DFT results

Compound  Space group  System  Method  Result
Cs₂CaSnBr₆  P2₁/c, No. 14  (0 0 1) facet  r²SCAN+rVV10  surface energy γ 0.25 J m-2
FeRh2Zn  I4/mmm  -  r2SCAN  crystal density 10.21 g cm⁻³; formation energy with respect to competing phases 21 meV/atom; cohesive energy (E_coh) 4.63 eV/atom; DOS at the Fermi level 0.39 per eV per atom